Computed values

- amorphous InGaZnO4 of low density (5.53 g/cm³), Zn atom (bonded to 3 O; to 4 O without the defect; 3.77 Å from the defect) at interstitial H (charge -1; as a hydroxyl; nearest metals Ga at 2.4 Å, Ga at 2.5 Å, Zn at 2.5 Å, Zn at 2.7 Å and In at 2.9 Å): r2SCAN (remark: such values missed their lab check; a learned potential made the glass; metals trap two of the electrons, and in HSE06 such forms are almost never as stable as charge +1; includes a lasting rearrangement of the glass) ⁶⁷Zn NMR quadrupolar coupling parameter C_Q 43.2 MHz, asymmetry parameter of the nuclear quadrupole interaction 0.87